{"formula": "As₂Au₂CaRb", "sg": "P-3m1", "xc": "r²SCAN, harmonic", "frequency of the lowest-lying optic mode at the Brillouin-zone centre (r²SCAN, imaginary taken as negative) [1/cm]": 41, "highest zone-centre mode frequency from r²SCAN, neglecting LO–TO splitting [1/cm]": 191, "ω_min at cell-doubling q-points (r2SCAN, negative if imaginary) [1/cm]": 22, "most negative vibrational frequency with the r2SCAN meta-GGA (0 if all frequencies are real) [1/cm]": 0, "ω_max (r2SCAN) [1/cm]": 213, "mean vibrational frequency from the r²SCAN functional [1/cm]": 107}
{"formula": "Al₁₉S₂₀Te₁₀V", "sg": "P1", "xc": "r²SCAN+rVV10", "formation energy from the elements [eV/atom]": -1.00}
{"formula": "pyrochlore Y2Ti2O7", "sg": "Fd-3m", "xc": "DFT (PBEsol)", "net magnetization [Bohr magnetons per atom]": 0.00}
{"formula": "AgGeH₃I₃P", "sg": "Cc", "case": "carriers: holes", "xc": "HSE06 with spin-orbit coupling where it matters, averaged at 300 K, over all directions", "direction-averaged hole mass from HSE06 [m_0]": 0.66}
{"formula": "N₃Sc₂Sn₂Ta₂", "sg": "P-3m1", "xc": "DFT (r2SCAN)", "net magnetization [Bohr magnetons per atom]": 0.00}
{"formula": "Ni₁₇Y₂", "sg": "R-3m", "xc": "DFT (r2SCAN)", "maximum on-site magnetic moment [μB]": 0.65, "magnetization [T]": 0.45, "absolute spin polarisation at the Fermi level [%]": 71, "energy change from FM to the most stable non-FM ordering [meV per magnetic atom]": 52, "observed": "Ni17Y2 (P63/mmc): saturation moment per atom = 0.26 μB"}
{"formula": "Pb₄S₃Se", "sg": "Pm-3m", "xc": "r²SCAN+rVV10", "shear modulus G [GPa]": 32, "elastic modulus [GPa]": 82}
{"formula": "Cd₂GaGe₂InN₆", "sg": "I-42d", "xc": "DFT (r2SCAN)", "theoretical density [g/cc]": 6.73, "formation energy with respect to competing phases [meV/atom]": 26, "atomization energy per atom [eV/atom]": 3.83}
{"formula": "Au2SiS3", "sg": "P-1", "case": "(001) surface", "xc": "r²SCAN+rVV10", "surface energy σ [J/m^2]": 0.31}
{"formula": "O₄SiSn", "sg": "I4₁md", "xc": "DFT (r2SCAN)", "mean atomic volume [Å^3/atom]": 9.9}
{"formula": "CsNdS₂", "sg": "P6₃/mmc", "xc": "DFT (r2SCAN)", "remark": "4f levels left out", "calculated VBM–CBM gap [eV]": 2.56}
{"formula": "As₄MgZn", "sg": "P222₁", "xc": "DFT (r2SCAN)", "hydrogenic acceptor level depth EA − EV [meV]": 21.5, "aB* of a hydrogen-like acceptor [Å]": 21.6, "static relative permittivity εr screening a point charge": 15.3}
{"formula": "Mg₄MnO₅", "sg": "I4/m", "xc": "r²SCAN+rVV10", "mean atomic volume [Å^3/atom]": 9.5}
{"formula": "Si₂SrTe₆Y", "sg": "R3", "xc": "r²SCAN+rVV10", "net magnetization [Bohr magnetons per atom]": 0.00}
{"formula": "AlPSeZn", "sg": "Pmn2₁", "xc": "r²SCAN+rVV10", "net magnetization [Bohr magnetons per atom]": 0.00}
{"formula": "Cl₃₁Dy₁₅I₁₆Mg₂", "sg": "P1", "xc": "hybrid DFT (HSE06)", "remark": "4f levels left out", "calculated E_gap with SO coupling [eV]": 2.57}
{"formula": "LiCu3BeSi2SeS6", "sg": "Cc", "xc": "hybrid DFT (HSE06)", "formation energy from the elements [eV/atom]": -0.76}
{"formula": "Mg2Cd3Se5", "sg": "I-4m2", "xc": "r²SCAN+rVV10", "shear modulus G [GPa]": 15, "elastic modulus [GPa]": 42}
{"formula": "Sb₃Sc₆Se₆Tl₂", "sg": "P-31m", "xc": "DFT (r2SCAN)", "compression modulus [GPa]": 43}
{"formula": "Ba₂FeS₄", "sg": "Pnma", "xc": "HSE06+D3", "formation energy from the elements [eV/atom]": -1.61}
{"formula": "AcO₄V", "sg": "P2₁/c", "xc": "DFT (r2SCAN)", "theoretical density [g/cc]": 6.34, "formation energy with respect to competing phases [meV/atom]": -266, "atomization energy per atom [eV/atom]": 6.56}
{"formula": "Nb₇S₂Se", "sg": "C2/m", "xc": "DFT (r2SCAN)", "formation energy from the elements [eV/atom]": -0.57}
{"formula": "La₂O₁₂Sr₃Te₂", "sg": "P2₁/c", "case": "(001) facet", "xc": "DFT (r2SCAN)", "remark": "perhaps lowered by a distortion", "surface energy σ [J/m^2]": 0.91}
{"formula": "MoSe₃TeW", "sg": "Pmn2₁", "xc": "hybrid DFT (HSE06)", "formation energy from the elements [eV/atom]": -0.55}